Mn2SiN3 (space group Cmc21) was studied in r²SCAN, where its enthalpy of formation equals -0.81 eV atom⁻¹. PbV2O7 (space group C2) was studied in r2SCAN+U, where its enthalpy of formation equals -1.91 eV atom⁻¹. Within r2SCAN+rVV10, GdSb17As6S36 (space group P1) is found to have an enthalpy of formation of -0.35 eV atom⁻¹. Within r2SCAN+rVV10, Cs2AgUBr6 (space group I4/m) is found to have an enthalpy of formation of -1.64 eV atom⁻¹.